Computed values

MS0 run on tin germanide (SnGe2) (No. 63), (1 1 0) surface plane, 8.2 Å film with H-terminated surfaces finished: valence band maximum below the vacuum level = 4.8 eV
r2SCAN meta-GGA run on Pd2Ge3 (Pnma), (100) surface, 8.4 Å film finished: average nearest-neighbour interatomic distance = 2.483 Å, film thickness (nucleus to nucleus) = 7.746 Å, shortest interatomic distance d_min = 2.430 Å
HSE06 hybrid DFT run on Ag2S3 (Fdd2), (100) surface, 12.0 Å film finished: CBM depth below vacuum = 4.1 eV
r2SCAN meta-GGA run on lanthanum scandium oxide (La3ScO6) (No. 38), neutral missing La atom (v_La) (site 2 of 2), cell size N_atoms = 30 (remark: doubtful) finished: total spin moment m_s of the cell = 3 μB
DFT (PBEsol) run on zirconium aluminum nitride (Zr3AlN) (No. 63) finished: E_f = -1.1 eV per atom
DFT-LDA run on Ru-Cu-Al compound Ru2CuAl3, (010)-oriented film, approx. thickness: 12 Å, orientation: {110} (parent cubic basis), substitution: Ir for outermost Ru finished: density of states N(E) averaged over approximately E_F ± 0.2 eV = 0.360 states/eV per atom
MACE-MPA-0 (machine-learned potential) run on Mn5Si3-type Zr5Si3 (P63/mcm), Cr substituting for Zr (8-fold site), 1 in 20 finished: substitutional energy = 1.1 eV
r2SCAN meta-GGA run on HfTiNi2Ge4 (P4mm), Ta substituting for Hf, 1 in 4 finished: substitutional energy = 1.0 eV